Calculated properties

* ScCu8Zn4 in I4/mmm, no. 139: DFT (r2SCAN) number of electrons in occupied 3d states per Sc atom 1.9, occupied Sc 3d band center relative to the Fermi level -2.05 eV, number of electrons in occupied 3d states per Cu atom 9.8, occupied Cu 3d band center relative to the Fermi level -3.15 eV, number of electrons in occupied 3d states per Zn atom 10, occupied Zn 3d band center relative to the Fermi level -7.74 eV